With ωB97X-D3(BJ), we obtain for gaseous CFBrI2⁻ (doublet, anion of: bromofluorodiiodomethane) a ∠(Br–C–I)_max of 112 deg, a minimum F-C-I angle of 106 deg, a ∠(F–C–I)_max of 107 deg and an angle subtended at C by two I atoms of 115 deg.
Calculations on gaseous CClBrI2⁻ (doublet, anion of: bromochlorodiiodomethane) with ωB97X-D3(BJ) yield a ∠(Br–C–I)_max of 110 deg, a minimum Cl-C-I angle of 109 deg, a ∠(Cl–C–I)_max of 111 deg and an angle subtended at C by two I atoms of 109 deg.